DFT results

HSE06 run on FeRuO4 in No. 65 finished: Heyd–Scuseria–Ernzerhof (HSE06) energy gap Eg = 0.81 eV
HSE06 run on NiRhF7 in Imma finished: Heyd–Scuseria–Ernzerhof (HSE06) energy gap Eg = 0.57 eV
HSE06 run on Sr2CrRuO6 in No. 148 finished: Heyd–Scuseria–Ernzerhof (HSE06) energy gap Eg = 1.95 eV
HSE06 run on MnNbI6 in No. 149 finished: Heyd–Scuseria–Ernzerhof (HSE06) energy gap Eg = 1.07 eV
HSE06 run on Ba2Cu3O4Cl2 in No. 139 finished: Heyd–Scuseria–Ernzerhof (HSE06) energy gap Eg = 2.06 eV
HSE06 run on Mn18VO20 in No. 111 finished: Heyd–Scuseria–Ernzerhof (HSE06) energy gap Eg = 1.25 eV
HSE06 run on Y2Mn7O10 in No. 6 finished: Heyd–Scuseria–Ernzerhof (HSE06) energy gap Eg = 2.06 eV
HSE06 run on Ca3Mn4Sc2O11 in No. 8 finished: Heyd–Scuseria–Ernzerhof (HSE06) energy gap Eg = 1.08 eV
HSE06 run on Mn3Fe3W2O12 in P1 finished: Heyd–Scuseria–Ernzerhof (HSE06) energy gap Eg = 1.96 eV
HSE06 run on TlCrS2 in R3m finished: Heyd–Scuseria–Ernzerhof (HSE06) energy gap Eg = 0.36 eV
HSE06 run on LaAc3Fe4O12 in No. 6 finished: Heyd–Scuseria–Ernzerhof (HSE06) energy gap Eg = 3.68 eV
HSE06 run on Hg3MnSe4 in No. 215 finished: Heyd–Scuseria–Ernzerhof (HSE06) energy gap Eg = 0.64 eV
HSE06 run on AgNiCl4 in No. 10 finished: Heyd–Scuseria–Ernzerhof (HSE06) energy gap Eg = 0.93 eV
HSE06 run on Ba2MnUO6 in No. 225 finished: Heyd–Scuseria–Ernzerhof (HSE06) energy gap Eg = 2.18 eV
HSE06 run on VO2(M1) in P21/c finished: Heyd–Scuseria–Ernzerhof (HSE06) energy gap Eg = 1.25 eV; vs experiment: band gap 0.6 eV
HSE06 run on CsMn2Be2As3 in No. 99 finished: Heyd–Scuseria–Ernzerhof (HSE06) energy gap Eg = 0.95 eV